First-principles data

We ran ωB97X-D3(BJ) on the gas-phase abstraction Al(C2H5)3 + Br → Al(CH3CH)(C2H5)2 + HBr and found that its Al Hirshfeld charge (first product) is 0.53 e, its new Br–H bond length in the second product is 1.42 Å, its Mayer bond order (MBO) of the newly formed Br–H bond in the second product is 0.99 and its Br Hirshfeld charge (product 2) is -0.10 e.

We ran ωB97X-D3(BJ) on the gas-phase abstraction Al(CH3CH(CH3)O)(CH3)2 + NH2 → Al(CH3CH(CH3)O)(CH2)(CH3) + NH3 and found that its Al Hirshfeld charge (first product) is 0.58 e, its new N–H bond length in the second product is 1.01 Å, its Mayer bond order (MBO) of the newly formed N–H bond in the second product is 1.00 and its N Hirshfeld charge (product 2) is -0.33 e.